## LiZnAlS₃ (Cmc2₁, No. 36)
r2SCAN+rVV10 results
modulus of rigidity (G): 25 GPa
Young modulus: 66 GPa

## TaW₄Pb (P4/nmm, No. 129)
r2SCAN meta-GGA results
net magnetization: 0.0 μ_B/atom

## SbTe₃ (Cmcm, No. 63)
r2SCAN+D4 results
net magnetization: 0.0 μ_B/atom

## Hf₂₉TiO₃₂N₁₈ (Cm, No. 8)
r2SCAN meta-GGA results
B0: 197 GPa

## BiSb₃Te₃ (R-3m, No. 166)
r2SCAN+rVV10 results
B0: 34 GPa

## K2W7N12 (P-31m)
r2SCAN meta-GGA results
B0: 176 GPa

## LiBiO₃ (lithium bismuthate) (Pnna, No. 52)
r2SCAN+rVV10 results
E_f: -1.4 eV per atom

## TlYCdS₃ (Cmcm, No. 63)
r2SCAN meta-GGA results
modulus of rigidity (G): 13 GPa
Young modulus: 35 GPa

## Hf₃Zr₃O₁₀Se₂ (Pc, No. 7)
r2SCAN+rVV10 results
B0: 185 GPa

## Cs2Al4Sb3Te2I (P-4m2)
r2SCAN+rVV10 results
net magnetization: 0.0 μ_B/atom

## Ga₆As₄O₁₅ (P6₃mc, No. 186)
r2SCAN meta-GGA results
E_f: -1.7 eV per atom

## (102) SrSiAs₂ surface (I-42d, No. 122)
r2SCAN+rVV10 results
surface formation energy: 0.8 J/m^2

## (001) Ni₈In₃GaN₂ surface (P2₁/m, No. 11), spin-unpolarized
r2SCAN meta-GGA results
vacuum work function: 4.5 eV

## CsLaMgTe3 (Cmcm)
r2SCAN meta-GGA results
net magnetization: 0.0 μ_B/atom

## NbW₂Se₂S₃Cl (Pm, No. 6)
r2SCAN+rVV10 results
ρ: 7.12 g/cm3
energy relative to the most stable decomposition products: 26 meV/atom
E_coh: 5.38 eV per atom

## CaMg₂PN (Imma, No. 74)
r2SCAN meta-GGA results
E_f: -1.0 eV per atom

## Ta₂Se (P4/nmm, No. 129)
r2SCAN+D4 results
ρ: 12.79 g/cm3
N(EF): 0.64 per eV per atom

## AcScGe (I4/mmm, No. 139)
r2SCAN meta-GGA results
ρ: 6.85 g/cm3
E_coh: 4.55 eV per atom

## CsRb₂Br₂Cl (I4/mmm, No. 139)
r2SCAN+rVV10 results
ρ: 3.40 g/cm3
energy relative to the most stable decomposition products: 25 meV/atom
E_coh: 3.20 eV per atom

## W₄Sb(N₂)(N₃)₂₃ (P1, No. 1)
HSE06+D3 results
calculated energy gap: 1.3 eV

## TmTa₂Pt₁₅Sn₂ (P4/mmm, No. 123)
r2SCAN meta-GGA results
B0: 233 GPa

## monoclinic FeAsO4 (P21/c)
HSE06 hybrid DFT results
calculated energy gap: 4.1 eV

## ZnBeGe₂N₄ (Pmn2₁, No. 31)
HSE06 hybrid DFT results
assured electron DOS mass mde calculated with the HSE06 hybrid functional: 0.28 mₑ
HSE06 minimum same-k energy spacing from the lowest conduction band to the next near the conduction band minimum (up to 5 eV): 1.55 eV

## AuP₅O₁₃ (Cc, No. 9)
HSE06 hybrid DFT results
calculated energy gap: 3.0 eV